Calculated properties

[HSE06 on r²SCAN geometries] amorphous-phase InGaZnO₄, O atom (bonded to 1 Ga and 2 Zn; to 1 Ga and 3 Zn without the defect; 3.96 Å from the defect) at an O vacancy holding one H (charge +1; as H on metal; the missing O was bonded to 1 In, 1 Ga and 2 Zn; nearest metals Ga at 1.9 Å, Zn at 2.3 Å, Zn at 2.4 Å, In at 2.5 Å and Zn at 3.2 Å) (remark: such values missed their lab check; a learned potential made the glass; the sign means little, as η is near 1): ¹⁷O NMR quadrupolar coupling parameter C_Q = 5.35 MHz